We ran a learned potential, on a structure that it relaxed and DFT didn't on Sr3Cu2Sc2O5S2 (I4/mmm) (partner: Ag(001)) and found that its Wad on Ag(001) (MLIP energies and geometry, not DFT-relaxed) is 1.38 J/m², its ratio of work of adhesion to work of cohesion for the interface with Ag(001) (relaxed and evaluated with a machine-learning interatomic potential, without DFT relaxation) is 0.53 and its specific interfacial energy with the (001) face of silver from an ML force field (geometry optimised by the force field rather than DFT) is 0.82 J/m².